Calculated properties

[LAK on r2SCAN geometries] amorphous InGaZnO4, O atom (bonded to 3 In; 2.62 Å from the defect) at interstitial H (charge +1; as a hydroxyl; nearest metals Ga at 2.5 Å, In at 2.7 Å, In at 2.8 Å, Ga at 3.1 Å and In at 3.1 Å) (remark: such values missed their lab check; a learned potential made the glass): ¹⁷O NMR quadrupolar coupling parameter C_Q = 4.68 MHz